Formula	Space group	System	Functional	Remark	Result
1T-TaSe2	P-3m1	at 2 GPa	PBE+D3(BJ)	-	density of states within about 0.2 eV of the Fermi level 0.463 states/eV per atom; mean Fermi velocity 6.009 10⁵ m/s
ZrHfCo4Si4	C2/m	ε_biax = -2.4% in the (001) plane	DFT (PBE)	-	density of states within about 0.2 eV of the Fermi level 0.557 states/eV per atom; energy relative to the unstrained cell 17.91 meV/atom; mean in-plane stress, positive in tension -9.189 GPa
InFeCo2	Fm-3m	at the lattice parameters of Co2FeAl	DFT (PBE)	doubtful	density of states within about 0.2 eV of the Fermi level 0.290 states/eV per atom; spin polarisation near the Fermi level 33.76 %
copper(I) gallium oxide	R3m	-	DFT (PBE)	-	density of states within about 0.2 eV of the Fermi level 0.382 states/eV per atom; mean Fermi velocity 1.747 10⁵ m/s
ZnNiTe2	R3m	-	DFT (PBEsol)	-	density of states within about 0.2 eV of the Fermi level 0.760 states/eV per atom; mean Fermi velocity 4.639 10⁵ m/s
Pd6GeSi2	P-62m	uniaxial [11-20] strain of +1.5%, laterally clamped	DFT-LDA	-	density of states within about 0.2 eV of the Fermi level 0.233 states/eV per atom
RuGa3C4	Immm	-	vdW-DF	-	density of states within about 0.2 eV of the Fermi level 0.175 states/eV per atom
ordered Sn0.25Si0.25Ge0.5	R3m	ε_biax = +2% in the (10-10) plane	r2SCAN meta-GGA	-	density of states within about 0.2 eV of the Fermi level 0.034 states/eV per atom
Ni2PtMn	C2/m	-	DFT (PBEsol)	-	density of states within about 0.2 eV of the Fermi level 1.170 states/eV per atom; mean Fermi velocity 2.489 10⁵ m/s; spin polarisation near the Fermi level -46.88 %; largest spin moment on one atom 3.368 μB
Ba2BiPbO6	C2/m	-	DFT (PBE)	-	density of states within about 0.2 eV of the Fermi level 0.114 states/eV per atom
copper antimony ditelluride	R3m	-	PBE+D3	-	density of states within about 0.2 eV of the Fermi level 0.374 states/eV per atom
ordered Si0.5Sn0.5	Fm-3m	-	r2SCAN meta-GGA	-	density of states within about 0.2 eV of the Fermi level 0.512 states/eV per atom; mean Fermi velocity 12.93 10⁵ m/s; energy relative to the C222 structure 4.50 meV/atom
CsCl-type InNi	-	-	DFT (PBE)	-	density of states within about 0.2 eV of the Fermi level 0.469 states/eV per atom; mean Fermi velocity 7.137 10⁵ m/s
ZrS2	P-3m1	on the lattice of TiS2	optB88-vdW	-	density of states within about 0.2 eV of the Fermi level 0.078 states/eV per atom
ZnCuAs	F-43m	-	DFT (PBE)	-	density of states within about 0.2 eV of the Fermi level 0.113 states/eV per atom
antiperovskite Sc3BPb	-	+4.5% shear, axes [110] and [001]	r2SCAN meta-GGA	-	density of states within about 0.2 eV of the Fermi level 0.218 states/eV per atom; energy relative to the unstrained cell 8.418 meV/atom; shear stress 2.932 GPa
PbSiGe2	R3m	uniaxially strained by -1% along [1-100]	PW91	-	density of states within about 0.2 eV of the Fermi level 0.161 states/eV per atom; mean Fermi velocity 6.212 10⁵ m/s; energy relative to the unstrained cell 0.574 meV/atom; uniaxial stress, positive in tension -0.641 GPa
GaTlSb2	P4/mmm	-	DFT (PBE)	-	density of states within about 0.2 eV of the Fermi level 0.489 states/eV per atom
Si2CGe	Pmn2_1	ε_biax = -1.5% in the (001) plane	DFT (PBE)	-	density of states within about 0.2 eV of the Fermi level 0.126 states/eV per atom; mean in-plane stress, positive in tension -3.156 GPa
InAgNi	P6_3/mmc	-	DFT (PBEsol)	-	density of states within about 0.2 eV of the Fermi level 0.537 states/eV per atom
C15b Ni5Zr	-	ε_biax = -1.2% in the (111) plane	DFT-LDA	-	density of states within about 0.2 eV of the Fermi level 1.176 states/eV per atom; spin polarisation near the Fermi level -24.22 %; largest spin moment on one atom 0.262 μB
Ge2C3	R3m	on the lattice of Si2C3	rev-vdW-DF2	-	density of states within about 0.2 eV of the Fermi level 0.129 states/eV per atom
Sn2Cu3Ni3	R-3m	external pressure of 5 GPa	DFT (PBE)	-	density of states within about 0.2 eV of the Fermi level 0.416 states/eV per atom
zirconium(IV) silicate	P4/mmm	-	DFT (PBE)	doubtful	density of states within about 0.2 eV of the Fermi level 0.026 states/eV per atom
SnGaMn6	P-6m2	-	DFT-LDA	not the ground state	density of states within about 0.2 eV of the Fermi level 1.564 states/eV per atom; spin polarisation near the Fermi level 49.23 %; largest spin moment on one atom 1.376 μB
hcp Ag	P63/mmc	+1% uniaxial strain along [0001]	DFT (PBEsol)	-	density of states within about 0.2 eV of the Fermi level 0.296 states/eV per atom
Ga3W2	P4/m	-	r2SCAN meta-GGA	-	density of states within about 0.2 eV of the Fermi level 0.458 states/eV per atom
FeAlBi2O6	Cm	at the lattice parameters of Bi2RuFeO6	WC	doubtful	density of states within about 0.2 eV of the Fermi level 0.180 states/eV per atom; spin polarisation near the Fermi level -62.72 %
SnAgCu2	Fm-3m	ε_biax = +2.25% in the (001) plane	DFT (PBEsol)	-	density of states within about 0.2 eV of the Fermi level 0.223 states/eV per atom; mean Fermi velocity 11.86 10⁵ m/s; energy relative to the unstrained cell 0.917 meV/atom; mean in-plane stress, positive in tension 0.228 GPa
BiAuH4	Cmmm	-	PBE+D3(BJ)	-	density of states within about 0.2 eV of the Fermi level 0.248 states/eV per atom
HfLaN2	P4/mmm	-	DFT (PBEsol)	-	density of states within about 0.2 eV of the Fermi level 0.258 states/eV per atom; mean Fermi velocity 7.667 10⁵ m/s
CdSnS2	P4mm	at the lattice parameters of SnMgS2	rev-vdW-DF2	-	density of states within about 0.2 eV of the Fermi level 0.106 states/eV per atom